Simulation summary

Within HSEsol, Mo3Co [Cmmm] is found to have a DOS within ~0.2 eV of EF of 0.467 states/eV per atom and an average electron speed at the Fermi level of 6.340 10⁵ m/s. rhombohedral ordered Sr1.5Ca0.5NBr [R-3m] was studied in PBEsol, where its compression modulus equals 56 GPa. Within PBEsol, cubic LuRu2 [Fd-3m] (remark: doubtful) is found to have an electrical resistivity at 300 K of 69 micro-ohm cm. Within r2SCAN, trigonal CrTaAs2 [P-3m1] is found to have a magnetic moment per atom of 0.0 μB/atom. tetragonal BaLaAuO4 [I4mm] was studied in OFR2, where its atomic volume equals 16 Å3/atom. LaYH4 [P4/mmm] (1 + 1 superlattice) was studied in HSE06, where its DOS within ~0.4 eV of EF equals 0.225 states/eV per atom, its G_Hill equals 48.99 GPa, its VRH Young's modulus equals 120.6 GPa, its Hill-averaged Poisson ratio equals 0.231, its aggregate compressional wave velocity VP equals 5.380 km/s and its S-wave velocity of the polycrystalline material equals 3.184 km/s. rhombohedral Ba2MgCu [R3m] (on the lattice of Ba2MgPd) was studied in r2SCAN, where its electrical resistivity at 300 K equals 53 micro-ohm cm. Within AM05, alpha-tungsten carbide (+3% biaxial strain in the (11-20) plane) (remark: without LO-TO splitting) is found to have a top zone-centre optical mode of 596 cm⁻¹.